We ran r2SCAN+rVV10 on the etch step (*O)2SiF2 + HF(g) + NH3(g) → (*O)SiF3 + *OH + NH3(g) (HF breaking the Si-O back bond, with NH3 as the proton's relay) on α-quartz SiO2(0001) with 9.7 Q2 silanols (OH groups) per nm² (1.44 nm^2 surface supercell) and found that its ΔZPE for co-adsorbing both reactant molecules prior to reaction is 0.16 eV and its ZPE correction to the reaction energy (separated reactants → separated products) is 0.10 eV.